Experiment gives ClH (Cmc21) a density of 1.507 g/cm³ (rhombic, 81 K). We ran r²SCAN+rVV10 on ClH [Cmc21, No. 36] and found that its D_calc is 1.68 g/cm3, its energy above the convex hull of competing phases is -526 meV per atom and its cohesive energy per atom is 2.46 eV atom⁻¹.
We ran r2SCAN meta-GGA on BeNiZr [P63/mmc, No. 194] and found that its D_calc is 6.32 g/cm3, its cohesive energy per atom is 5.03 eV atom⁻¹ and its density of states at the Fermi level is 0.766 per eV per atom.
When Cu2Be [I4/mmm] is calculated with linear response in PBEsol, the λep is 0.26.
When Sr2PmAlO5 [P4mm] is calculated with r2SCAN meta-GGA, the E_form is -3.3 eV atom⁻¹.
When Ga2Mg [P63/mmc, No. 194] is calculated with r2SCAN meta-GGA, the degree of current spin polarization (negative when minority-spin dominated) is 0.0 %, the minimum plasma energy ħω_p over all directions is 4.29 eV, the ħω_p (largest principal component) is 5.33 eV, the ρλ figure of merit is 17.7 10⁻¹⁶ Ω m², the resistivity–mean free path product along the most favorable axis is 15.7 10⁻¹⁶ Ω m² and the worst-axis ρλ product is 23.9 10⁻¹⁶ Ω m².
We ran r2SCAN meta-GGA on Cs2O11Pb2Si4 [C2, No. 5] (remark: without LO-TO splitting) and found that its highest Γ-point phonon frequency is 1092 cm-1.
We ran r2SCAN meta-GGA on H3ISr2 [P-3m1, No. 164] and found that its dn_avg/dP is 15.57 10⁻³ per GPa, its max. stress optical coefficient (SOC) is 15.55 per TPa and its maximum M2 (longitudinal acoustic mode) is 11.3 10⁻¹⁵ s³/kg.
When P2SbSe6Tl [P21, No. 4] is calculated with r²SCAN+rVV10, the E_form is -0.3 eV atom⁻¹.